Calculated properties

DFT-r2SCAN predicts that nickel(II) bis(hydrogencyanamide) in Pnnm has a mean spins with what they induce (Ni) of 2 μB.

DFT-r2SCAN predicts that Ba4Bi3ScO12 in Im-3m has a plasma frequency of 1.78 eV, a rms Fermi velocity of 3.04 ×10⁵ m/s and a resistivity times mean free path of 52.4 ×10⁻¹⁶ Ω m².

DFT-r2SCAN gives ScZn11 in I4_1/amd an interband ε2 (0.5 eV) of 77, an interband ε2 (0.75 eV) of 54, an interband ε2 (1 eV) of 42, an interband ε2 (1.25 eV) of 41, an interband ε2 (1.5 eV) of 39 and an interband ε2 (2 eV) of 46.

DFT-r2SCAN predicts that Co4IrS8 in C2/m has a mean Bader charge (Co) of 0.79 e, a mean Bader charge (Ir) of 0.64 e and a mean Bader charge (S) of -0.47 e.

DFT-r2SCAN gives Al3Mg9Sr in C2/m an electrons outside the atoms per formula unit of 0.65.

r²SCAN shifted to the HSE06 gap gives F21H3Rb2Ti4 in P-1 an onset of direct absorption at 1 per μm of 7.10 eV, a computed onset above band gap of 0.19 eV, an onset of direct absorption at 10 per μm of 7.41 eV, a direct absorption at 589 nm of 0.00 per μm and an efficiency of an ideal solar cell 0.5 μm thick by direct absorption of 0.0 %.

DFT-r2SCAN gives GaGeLiO4 in R-3 a quadrupole coupling size (Ga) of 22.0 MHz, a highest NQR line (Ga) of 12.2 MHz, a field gradient Vzz (Ge) of 7.11 ×10²¹ V/m², a field gradient's asymmetry (Ge) of 0.76, a quadrupole coupling size (Ge) of 33.7 MHz and a highest NQR line (Ge) of 5.34 MHz.

DFT-r2SCAN predicts that Au2Pd2Pt in R-3m has a plasma frequency of 5.16 eV, a rms Fermi velocity of 4.42 ×10⁵ m/s, a resistivity times mean free path of 9.42 ×10⁻¹⁶ Ω m², a lowest plasma frequency of 3.81 eV, a highest plasma frequency of 5.72 eV and a resistivity times mean free path along best axis of 7.68 ×10⁻¹⁶ Ω m².